DFT results

Ti substituting for Fe in Be12Fe (I4/mmm) (1 in 4) was studied in HISS, where its density of states within about 0.4 eV of the Fermi energy equals 0.119 states/eV per atom, its DOS spin polarization near EF equals -6.72 %, its cell spin magnetic moment equals 7.435 μ_B and its maximum local spin moment equals 3.121 μ_B. Within SG4, a neutral O interstitial defect (O_i) in Ca-Mg-Zn-Bi compound Ca2MgZnBi4 (I-4m2, No. 119) (simulation box of 32 atoms) is found to have a density of states within about 0.4 eV of the Fermi energy of 0.235 states/eV per atom. Within HSE06, a neutral vacancy on the Au sublattice (V_Au) in Mg-Pt-Pd-Au compound Mg4Pt2PdAu (R-3m, No. 166) (simulation box of 32 atoms) is found to have a density of states within about 0.4 eV of the Fermi energy of 0.279 states/eV per atom. Cu3SeSCl2 (C2, No. 5) was studied in r2SCAN, where its density of states within about 0.4 eV of the Fermi energy equals 0.830 states/eV per atom and its excess enthalpy over a mechanical mixture of I213 Cu3Se2Cl2 and I213 Cu3S2Cl2 equals -0.539 meV atom⁻¹.